Simulation summary

According to HISS, a Zn2Hg2CdSe5(010) slab (space group Imm2, orthorhombic) (8.3-Å-thick slab) has a theoretical minimum vertical band gap of 1.999 eV.

According to TASK, SrEu2Ag6Si6 (space group Fmmm) has a near-Fermi-level density of states (DOS, window half-width ≈ 0.4 eV) of 0.956 states/eV per atom, a spin polarisation near the Fermi level of 74.71 % and a maximum local spin moment of 6.457 μ_B.

At the PBEsol level, a MoWGe2Si2(010) slab (space group Amm2, orthorhombic) (9.2-Å-thick slab) shows a theoretical band gap E_g of 0.00 eV.

At the HSE06+D3(BJ) level, a Te dopant on an I site in NpOI (space group P4/nmm, tetragonal) (1 of 8 replaced) shows a total magnetic moment per cell of 31 μ_B and a maximum local spin moment of 3.365 μ_B.

According to HSE06, a Mo3W6Nb2(100) slab (space group C2/m, monoclinic) (14.2-Å-thick slab) has a near-Fermi-level density of states (DOS, window half-width ≈ 0.2 eV) of 0.437 states/eV per atom.

At the AM05 level, Sn3Pd2Ca3 (space group C2/m, monoclinic) (remark: doubtful: it includes the strain energy of another functional's geometry) shows a formation enthalpy of -0.72 eV atom⁻¹.

According to r2SCAN, CaYO2Cl (space group C2/m) has a theoretical minimum vertical band gap of 4.683 eV.

At the HSE06 level, a Sr dopant on a Ca site in rubidium calcium hydride (RbCaH3) (space group Pm-3m, cubic) (1 of 8 replaced) shows a theoretical largest energy gap near the Fermi level of 4.317 eV and a theoretical E_gap (HOMO-LUMO) of 4.317 eV.

According to r2SCAN, neutral antisite Y on the Au sublattice (site 2 of 3) in ZnAu3Y4 (space group Pmm2, orthorhombic) (calculated in a cell of 32 atoms) has a mean outward relaxation of the nearest neighbours around the defect of 0.178 Å and a greatest distance moved by any host atom of 0.331 Å.

According to r2SCAN+SOC, a CuAu5(10-10) slab (space group P-62m, hexagonal) (4.2-Å-thick slab) (remark: doubtful) has a work function of 5.31 eV.

According to HISS, an α-silver vanadium trioxide(001) slab (5.3-Å-thick slab) has a theoretical band gap E_g of 3.86 eV.

According to r2SCAN, neutral antisite W on the Ru sublattice (next to 8 Ru, 2 Ta and 2 W) in Ru6WTa (space group P4/mmm, tetragonal) (32-site supercell, all Δμ = 0 relative to the elemental phases) has a ΔE_f of 0.69 eV.